Calculated properties

With PBE0-D3(BJ), we obtain for the gas-phase reaction BiBr3 + NH3 → BiBr2(NH2) + HBr (remark: not checked against measurements) an enthalpy of reaction at 298 K of 105.8 kJ mol⁻¹ and a ΔrS(298 K, 1 bar) of 15 J/(mol K). With ωB97M-V//ωB97X-D3(BJ), we obtain for the gas-phase dissociation HfCpCl3 → HfCpCl2 + Cl (remark: not checked against measurements) a 0 K bond dissociation energy of 5.06 eV. Calculations on O_N in a stack of (001)-oriented m-HfO2 between (001)-oriented TaN electrodes (in the interfacial atomic layer of the electrode at interface 1, 5 Ta nearest neighbours, areal density 7.5×10¹³ cm⁻²) with HSE (remark: one site in one model; not checked against measurements) yield an E_f(EF,electrode) relative to molecular O2 and molecular N2 of -1.25 eV. Calculations on one impact of a neutral 50 eV Ar atom on fluorinated (-111) facet of m-HfO2 carrying 18.3 F per nm² (incident along the normal, aimed at a point 0.1 Å from the middle of the widest gap between the top atoms, on a line that passes 1.73 Å from F 1.0 Å above the top and 1.85 Å from F 0.3 Å above the top, slab at 0 K, depths below the host's highest atom, negative above it) with r2SCAN molecular dynamics (remark: one trajectory, not a mean) yield an instantaneous separation r between the projectile and its nearest neighbour at 25.2 fs of 1.52 Å, an instantaneous separation r between the projectile and its nearest neighbour at 31.8 fs of 1.84 Å, an instantaneous separation r between the projectile and its nearest neighbour at 38.7 fs of 1.71 Å, an instantaneous separation r between the projectile and its nearest neighbour at 46.1 fs of 2.23 Å, an instantaneous separation r between the projectile and its nearest neighbour at 61.5 fs of 3.40 Å and an instantaneous separation r between the projectile and its nearest neighbour at 69.3 fs of 3.87 Å. With optB88-vdW//r2SCAN+rVV10, we obtain for the reaction Ru(EtCp)(dmpd) → Ru(EtCp)* + dmpd* (Ru(EtCp)(dmpd) = (2,4-dimethylpentadienyl)(ethylcyclopentadienyl)ruthenium) at a full inhibitor layer of pyridine (bound by pyridine → C5H4N* + ½ H2; 4.5 per nm²), less one molecule per cell, on bare TiN(100) slab (supercell area of 1.78 nm²) (remark: not checked against measurements; a structure isn't fully relaxed; from a constrained structure, not a true saddle) an ETS − E(separated reactants) of 6.31 eV and an inhibitor-induced shift in transition-state energy (inhibited minus uninhibited surface, each at its best site) of 6.32 eV. Calculations on a Zn atom (neighbours O at 1.93, 1.94, 1.96 and 1.99 Å; nearest metal Ga at 3.02 Å; 4.93 Å from the defect) at an O vacancy (charge +1; the missing O was bonded to 2 Ga and 2 Zn; nearest metals Ga at 2.2 Å, Ga at 2.3 Å, Zn at 2.4 Å, Zn at 2.6 Å and Ga at 3.5 Å) in amorphous Ga-Zn mixed oxide with a molar Ga-to-Zn ratio of 2:1 with HSE06 on r2SCAN geometries (remark: not checked against measurements; a learned potential made the glass; the isotropic part lacks core polarization; this form is never the stable one in HSE06) yield an isotropic part of the ⁶⁷Zn hyperfine interaction of 8.4 MHz, a ⁶⁷Zn hyperfine tensor eigenvalue closest to zero of 7.8 MHz, a ⁶⁷Zn hyperfine principal value (intermediate in magnitude) of 7.9 MHz and a zinc-67 principal hyperfine parameter A of largest magnitude of 9.3 MHz. Calculations on As on N's site next to a vacancy of Ga in wurtzite GaN [P63mc] (net spin 1 μB at charge -2 and 0 μB at charge -3) with DD-r2SCAN (remark: such values missed their lab check) yield an emission bandwidth at 0 K for hole capture by a center of charge -3 of 0.36 eV. Calculations on the reaction MoOCl4 → MoOCl3* + Cl* at a full inhibitor layer of butylphosphonic acid (bound by BuPO3H2 → PC4H10O3* + ½ H2; 5.9 per nm²), less one molecule per cell, on bare (110) face of molybdenum (10 Pa gas pressure, 1.54 nm² cell) with transition-state theory on rev-vdW-DF2//r2SCAN+rVV10 (remark: not checked against measurements; a product has no bond to the surface, and might desorb; each molecule is taken to wait as the bound ion; from a constrained structure, not a true saddle; the inhibitors move aside, over an unknown barrier; the reference layer relaxed to a lower form; the top may be a constrained point on the way into the layer; with estimated vibrations) yield a log10 of the backward rate constant (s⁻¹) at 400 °C of 2.6. With HSE06 on r2SCAN geometries, we obtain for a Zn atom (bonded to 4 O at 1.92 to 1.95 Å) in amorphous InGaZnO4 quenched at 3 K/ps (defect-free, melt-quenched sample 5) (remark: such values missed their lab check; a learned potential made the glass) a QCC C_Q for Zn-67 of 12.4 MHz. Calculations on a Ga substitutional on Y (Ga_Y) in monoclinic yttrium aluminum nitride (YAl3N4) [Cm] (alloy with an ordered atomic arrangement) with HSE (remark: a charge may not be stable; the carriers may be the host's own) yield a max. stable charge state q of 2 e. Calculations on the gas-phase reaction Ru(CH2CHCH2)2(cod) → Ru(CH2CHCH2)2 + cod (cod: 1,5-cyclooctadiene) with CCSD(T)//PBE0-D3(BJ) (remark: not checked against measurements; a ground state's spin is unsure) yield an enthalpy of reaction at 298 K of 259.2 kJ mol⁻¹. Calculations on one Rh atom on free-standing pristine monolayer 1H-MoS2, at 2% biaxial tension with rev-vdW-DF2 on r2SCAN+rVV10 geometries (remark: the same calculation in r2SCAN+rVV10 missed its lab check) yield an Eb at the lowest-energy site, relative to the free atom (positive = bound) of 3.39 eV and a ΔETS for atom permeation, referenced to the gas-phase atom of -0.57 eV. Calculations on a shorted SrVO3(001)/BaTiO3(001)/SrVO3(001) MFM stack (tetragonal P4mm ferroelectric, VO2 electrode termination) (17-cation-layer film, BaO termination, SrVO3 (cubic perovskite) strained to the film lattice, abrupt monodomain model) with r2SCAN+rVV10 (remark: this method missed its lab check; carriers spilled into the film in r2SCAN+rVV10, so barriers and fields reflect a pinned band edge, not the interface; includes any change in the interface's bonding) yield a switching-induced shift of the electron injection barrier (P away from minus toward the electrode) of 0.62 eV, a ΔφBn on switching P from pointing toward the electrode to pointing away from it, scaled to the thick-film limit of 0.82 eV and a screening length λ_eff of 0.105 Å. Calculations on the initial uptake of HfCl4 after the inhibitor butyl(dimethylamino)dimethylsilane (100 Pa; a full layer wherever it stays) on clean W(110) vs. amorphous SiO2 with 4.1 OH/nm² (precursor pressure of 10 Pa) with transition-state theory on r2SCAN+rVV10 (no better than guessing on published processes) (remark: this method missed its lab check on sticking probabilities; first steps on ideal surfaces, not a film's selectivity; one patch of a glass that a learned potential made; the slab has a lower form; this approach missed its lab check on selectivity; uptake on SiO2 may be too high; uptake on W(110) is rough) yield a log10[uptake rate on W(110) / uptake rate on SiO2] at 150 °C of 4.8. With CCSD(T)//ωB97X-D3(BJ), we obtain for the gas-phase dissociative ionization e⁻ + ZnMe(NCO) → ZnMe⁺ + NCO + 2 e⁻ (remark: not checked against measurements) a thermodynamic threshold energy at 0 K of 12.01 eV. With LAK with a full core hole on r2SCAN geometries, we obtain for an O atom (neighbours Ga at 1.84 Å (which has 4 O), Ga at 1.88 Å (5 O), In at 2.24 Å (5 O); 3.86 Å from the defect) at an O vacancy (charge +2; the missing O was bonded to 2 In and 1 Ga; nearest metals In at 2.1 Å, In at 2.7 Å, Ga at 3.0 Å, Ga at 3.1 Å and Ga at 3.2 Å) in amorphous In-Ga mixed oxide with a molar In-to-Ga ratio of 1:1 (broadening width 1 eV, energies corrected to reproduce the experimental peak in ZnO) (remark: such values missed their lab check; a learned potential made the glass; includes a lasting rearrangement of the glass) an oxygen K-edge photoabsorption onset (defined by σ reaching 0.25 Mb) of 532.19 eV, an absorption-weighted mean photon energy ⟨E⟩ at the O K edge from 528 to 548 eV of 538.77 eV, a X-ray absorption peak energy Ep (O K edge, 1st of 2 peaks) of 534.8 eV and a position of the 2nd of 2 oxygen K-edge absorption peaks of 539.6 eV. Calculations on the reaction O-H* + MoO2Cl2 → O-MoO2Cl* + HCl at a full inhibitor layer of hexanethiol (bound by HexSH + OH* → C6H13S* + H2O; 4.5 per nm²) on amorphous Al2O3 with 7.2 OH per nm² (1.11 nm² cell, gas at 10 Pa) with transition-state theory on optB88-vdW//r2SCAN+rVV10 (remark: not checked against measurements; one patch of a glass that a learned potential made; the slab has a lower form; with estimated vibrations) yield a base-10 logarithm of the per-site net rate in s⁻¹ at 250 °C, assuming no competing reactions of -10.2, a base-10 logarithm of the per-site net rate in s⁻¹ at 400 °C, assuming no competing reactions of -8.0 and a base-10 logarithm of the per-site net rate in s⁻¹ at 550 °C, assuming no competing reactions of -6.6. Calculations on the gas-phase ion-pair formation e⁻ + Hacnac → CH3NHC(CH2)CHC(O)CH3⁺ (rearranged) + H⁻ + e⁻ (parent molecule: 4-methylamino-3-penten-2-one) with PBE0-D3(BJ)//ωB97X-D3(BJ) (remark: not checked against measurements) yield a thermodynamic threshold energy at 0 K of 10.12 eV. Calculations on the aqueous half-reaction [MoOF3(OH)(H2O)] + e⁻ ⇌ [MoOF3(OH)(H2O)]⁻ with ωB97M-V/SMD//B3LYP-D4 with no outer waters and a literature proton hydration energy (remark: this method missed its lab check; the method's mean absolute error on like measurements is 0.49 V) yield an E° vs SHE of 0.89 V. With HSE, we obtain for N on the Si site (N_Si) in beta-silicon nitride [P63/m] (charge +2, spin 1/2, about Cs symmetry, nucleus: Si with 4 N at 1.73 to 1.76 Å, 3.34 Å from the atom with the most spin, mean of 2 alike) (remark: the isotropic part lacks core polarization) an eigenvalue of A(²⁹Si) closest to zero of 1.37 MHz, an intermediate-magnitude principal value of the ²⁹Si hyperfine tensor of 2.85 MHz and a ²⁹Si A-tensor eigenvalue of greatest magnitude of 2.92 MHz. With ωB97M-V/SMD//B3LYP-D4, we obtain for the aqueous cleavage of the Si-Si bond of SiH2(OH)-SiH(SiH3)2 (a cluster model of silicon) by F⁻ (3 further explicit waters, etchant at 1 mol/L, associative path) (remark: this method missed its lab check) a Gibbs free energy of the reactant complex relative to the separated reactants at 25 °C of 21.1 kJ mol⁻¹, an activation free energy from the separated reactants to the first transition state (Si–F bond formation) at 25 °C of 35.8 kJ mol⁻¹, a Gibbs energy change from the separated reactants to the first intermediate (adduct) at 25 °C of 29.3 kJ mol⁻¹, a Gibbs free energy of the second intermediate (bond cleaved, new group on the central atom) relative to the separated reactants at 25 °C of 17.4 kJ mol⁻¹, a ΔG(separated reactants → H-transfer TS3) at 25 °C of 29.8 kJ mol⁻¹ and a Gibbs energy ΔG of the post-reactive complex relative to the reactants at infinite separation (25 °C) of -59.0 kJ mol⁻¹. Calculations on the first transition state (TS1) along the pathway by which HF breaks the Sc–O bond of Sc(OH)2(H2O)-OSc(OH)2(H2O) (a cluster representing Sc2O3) in water (3 further explicit waters, etchant at 1 mol/L, a path on which the metal first binds the new group; at this point: Sc-F forms) with ωB97M-V/SMD//B3LYP-D4 yield a Wiberg bond order (WBO) of the scandium–oxygen bond to the leaving group of 0.46, an IAO net charge q(Sc) of the central atom of 1.38 e, a leaving-oxygen IAO charge of -0.84 e and a bond order (Wiberg) of the nascent Sc–F bond of 0.07. With PBE0-D3(BJ)//ωB97X-D3(BJ), we obtain for gaseous CoMe(CO) (name: carbonyl(methyl)cobalt) (remark: not checked against measurements; the double hybrid and the other functionals disagree) an EA_adiab of 1.07 eV and an anion vertical electron detachment energy (VEDE) of 1.23 eV. Calculations on the gas-phase reaction Ru(PhEt)(dmbd) → Ru(PhEt) + dmbd (PhEt: ethylbenzene, dmbd: 2,3-dimethylbutadiene) with a collision-limit estimate on r2SCAN-D4//PBE0-D3(BJ) (remark: not checked against measurements) yield a log10 of the upper limit to the high-pressure-limit rate constant (s⁻¹) at 200 °C of -19.4, a log10 of the upper limit to the high-pressure-limit rate constant (s⁻¹) at 300 °C of -12.4 and a log10 of the upper limit to the high-pressure-limit rate constant (s⁻¹) at 400 °C of -7.5. With r²SCAN, we obtain for Co substituting for Si at the coincidence interface of Si-terminated CoSi2(111) with N-terminated WC-type TaN(0001) (one antisite atom per 0.86 nm², matched at 7:12 surface cells, rotated by 10.9°, TaN strained by -2.2% and -2.2%) (remark: not checked against measurements; an idealized interface, with no sites tried inside the TaN; a lower structure may exist; the clean interface may be only metastable; the conductor would break within itself first; the fracture surfaces are metastable) a ΔE_seg^s, bulk CoSi2 substitutional site → CoSi2 fracture surface, antisite atom (negative if segregation is favored) of -0.94 eV. With ωB97M-V//PBE0-D3(BJ), we obtain for the gas-phase reaction PbH3 → PbH2 + H a ΔH_diss(298 K) of the bond of 138.0 kJ mol⁻¹, a G(products) − G(reactants) at 298 K and 1 bar of 107 kJ mol⁻¹, a G(products) − G(reactants) at 500 K and 1 bar of 86 kJ mol⁻¹ and a G(products) − G(reactants) at 700 K and 1 bar of 64 kJ mol⁻¹. With HSE06 + Boltzmann transport with a constant relaxation time, we obtain for anti-CdI2-type dititanium oxide [P-3m1] (r²SCAN geometry) (remark: the same calculation in r2SCAN missed its lab check on Hall coefficients for a constant mean free path; a component's sign depends on the scattering that is assumed) a weak-field ordinary Hall coefficient at 295 K with the magnetic field along the a axis of -3.88 ×10⁻¹⁰ m³/C, a low-field ordinary Hall coeff. (295 K, B ∥ c, n-type negative) of -1.37 ×10⁻¹⁰ m³/C and a directionally averaged low-field Hall coefficient R0 at T = 295 K of -3.04 ×10⁻¹⁰ m³/C. Calculations on slip by 1/2[1-10] on (111) in AlAs [F-43m] (in the shuffle set, under 2% compressive biaxial strain in the plane) with HSE06 on r2SCAN geometries (remark: not checked against measurements) yield an unstable stacking-fault energy, also relaxed sideways of 1049 mJ/m². With PBE0-D3(BJ), we obtain for the gas-phase reaction Pd(CO)3 → Pd(CO)2 + CO an initial-state Pd-C bond length for the ligand that is lost of 1.966 Å, an overall Wiberg-Mayer bond order between the leaving ligand and the rest of the complex of 0.64, a compliance-based force constant of the bond that breaks of 166 N/m, a Bader fragment charge of the leaving ligand before dissociation of -0.09 e and a ΔE_elec for dissociation into unrelaxed fragments of 124 kJ mol⁻¹. With GGA-PBEsol, we obtain for GaN (wurtzite), Be content 8.33% and Zr content 8.33% of cation sites (zero pressure, one Ga40Be4Zr4N48 SQS) (remark: not checked against measurements) a thickness-extensional coupling factor squared, k_t² of 2.6 %. Calculations on a defect pair of Pt at a substitutional site and As at a substitutional site (Pt_Si–As_Si) in silicon-I (charge 0, spin 1/2, about Cs symmetry, nucleus: Si with 4 Si at 2.35 to 2.36 Å, 5.95 Å from the atom with the most spin, mean of 2 alike) with r2SCAN on HSE06 geometries yield a N↑ − N↓ in the atom's Voronoi cell of 0.036 electrons. Calculations on a Zn atom (neighbours O at 1.97, 1.98, 2.04, 2.06 and 2.15 Å; nearest metal Zn at 2.81 Å; 3.72 Å from the defect) at interstitial H (charge 0; as H on metal; nearest metals Zn at 1.8 Å, Zn at 1.8 Å, In at 3.6 Å, In at 3.6 Å and Zn at 3.6 Å) in amorphous In-Zn mixed oxide with a molar In-to-Zn ratio of 1:1 with r²SCAN (remark: a learned potential made the glass; the isotropic part lacks core polarization; this form is never the stable one in HSE06) yield an isotropic part of the ⁶⁷Zn hyperfine interaction of -5.8 MHz, a ⁶⁷Zn hyperfine tensor eigenvalue closest to zero of -4.5 MHz, a ⁶⁷Zn hyperfine principal value (intermediate in magnitude) of -6.0 MHz and a zinc-67 principal hyperfine parameter A of largest magnitude of -7.0 MHz.